Simulation summary

Al12 Co1 Mn1 [Amm2], neutral missing Al atom (V_Al) (next to 9 Al and 2 Mn), 28-atom simulation cell, with respect to the elemental phases / SevenNet-l3i5 (machine-learned potential) / E_form: 1.5 eV
Hf1 Se1 Te1 [P2/m] / HSE06+D3(BJ) / calculated energy band gap: 0.0 eV
Al2 Ca1 Zn4 [I4/mmm], neutral missing Zn atom (V_Zn), 28-atom simulation cell, with respect to the elemental phases / MS-PBEl (remark: doubtful: it includes the strain energy of another functional's geometry) / E_form: 0.2 eV
trimagnesium dinitride [Ia-3], substitutional Co on the Mg site (Co_Mg), substitution level 1/24 / PET-OMat-S (machine-learned potential) / substitutional energy: 2.7 eV
Ni1 Ru1 Si1 [Pnma], (001) surface plane, thickness t = 10.4 Å / r2SCAN / E_surf: 2.7 J m⁻²
Al1 Bi1 F6 [R-3], substitutional Sn on the Bi site (Sn_Bi), substitution level 1/4 / PBEsol / total magnetization of the cell: 1 Bohr magnetons / largest atomic spin magnetic moment: 0.285 Bohr magnetons
Ag4 In2 Zn1 [C2/m] / r²SCAN+D3(BJ)-ATM / mean atomic volume: 19 A^3/atom
Hf1 N4 Ti1 Zr2 [P3m1], (11-20) surface plane, thickness t = 7.7 Å / r²SCAN+SOC / workfunction: 3.9 eV
As3 In6 P2 Sb1 [P2/m], (110) surface plane, thickness t = 6.9 Å / PBEsol / E_surf: 0.5 J m⁻²
Br3 Pd1 [C2/m], 2D form, 2 monolayers / r²SCAN+D3(BJ) (remark: doubtful: the cells may differ in a second way, such as a distortion that only some of them made, so their differences needn't come from the stated change) / cleaving energy: 0.3 J m⁻²
ferberite (FeWO4) [P2/c], (001) surface, 4.9 Å film / r²SCAN+rVV10 (remark: doubtful: it includes the strain energy of another functional's geometry) / E_surf: 1.1 J m⁻²
bismuth oxytelluride [I4/mmm], substitutional Pb on the Bi site (Pb_Bi), substitution level 1/10 / PBEsol (remark: doubtful: the cell isn't fully relaxed) / substitutional energy: 0.1 eV
Ag2 Cr2 Mn1 S6 [C2/m] / PBEsol / lowest zone-center optical phonon frequency (negative if imaginary): 20.09 cm-1
Cr1 Mo1 N4 Ta2 [P-6m2], (11-20) surface plane, thickness t = 5.7 Å / r2SCAN (remark: doubtful: the result may have an error that comes from the set-up or the analysis) / largest atomic spin magnetic moment: 2.459 Bohr magnetons
Au2 Bi1 Sr2 [Cmmm] / PET-OMat-S (machine-learned potential) / mean atomic volume: 29 A^3/atom
Al5 Cu4 Ru1 [Cm], neutral missing Cu atom (V_Cu) (next to 6 Al, 3 Cu and 1 Ru), 30-atom simulation cell, with respect to the elemental phases / PET-OMat-S (machine-learned potential) / E_form: 1.3 eV